Fr2NaGaCl3F3 [No. 42] was studied in optB88-vdW, where its V/N equals 24.0 Å3/atom.
BaZnGe [No. 194] (+2.4% (0001) biaxial strain) was studied in r²SCAN, where its lattice strain Δd/d_0 of the (0001) planes equals -1.698 %.
Within PBEsol, In2Al2P3As [No. 156] (in the unit cell of Ga2Al2P3As) (remark: without LO-TO splitting) is found to have a highest Γ-point phonon frequency of 487 cm-1.
Within HSE06, BaO2 [Immm] is found to have a calculated E_g of 3.99 eV.
MoPt3Al2 [No. 123] was studied in SevenNet-l3i5 (machine-learned potential), where its V/N equals 14.9 Å3/atom.
Within PBEsol, Co6Zn3SnPb2 [No. 71] is found to have a compression modulus of 161 GPa.
Within PBEsol, Zn5Se2Te3 [I-4m2] is found to have a direction-averaged hole mass m_h (harmonic mean) of 0.196 m_e, a Hill shear modulus of 25.57 GPa, an E_Hill of 66.50 GPa, an elastic modulus C11 of 96.73 GPa and an elastic modulus C12 of 26.62 GPa.
Within r²SCAN+rVV10, Sc3Sb2 [R-3m] (on the lattice of Sc3Bi2) is found to have an electronic DOS in a window of about ±0.2 eV centered on the Fermi energy of 0.955 states/eV per atom.